Simulation summary

According to HSE06, In5Se8 in I-4m2 (remark: doubtful: the cells may differ in a second way, such as a distortion that only some of them made, so their differences needn't come from the stated change) has a density of states within about 0.4 eV of the Fermi energy of 0.552 states/eV per atom.